formula; method; remark; BDE(0 K) [eV]
gas-phase dissociation GeH3(iBu) → GeH3 + iBu; r2SCAN-D4//ωB97X-D3(BJ); not checked against measurements; 2.92